Simulation summary

According to PBE, tetragonal LiO₆RuSr₂ in I4/m, tetragonal has a largest atomic magnetic moment of 0.39 μB, a magnetic polarization J of 0.08 T, a magnitude of the spin polarisation of the Fermi-level density of states of 64 % and an E(lowest non-FM order) − E(FM) of 4 meV per magnetic atom.
According to r2SCAN+rVV10, orthorhombic AgCuS in Cmcm, orthorhombic has a theoretical density of 6.35 g/cm³, an E_hull (compound itself excluded from the hull) of 30 meV/atom and an atomization energy per atom of 3.62 eV atom⁻¹. Measurements on it find a density of 6.194 g/cm³ (stromeyerite, X-ray density).